Q: What does PBE+D3(BJ) give for Cd5HgZn2Se8 in P3m1, no. 156?
A: The electron band mass is 0.05 m₀.